Formula; Symmetry; Functional; Interband ε2 (0.5 eV); Interband ε2 (0.75 eV); Interband ε2 (1 eV); Interband ε2 (1.25 eV); Interband ε2 (1.5 eV); Interband ε2 (2 eV)
MgPd2Au8; Immm; r2SCAN meta-GGA; 61; 31; 24; 16; 13; 12
orthorhombic Sc5Ge2Bi2; #64; r2SCAN meta-GGA; 24; 22; 22; 21; 20; 16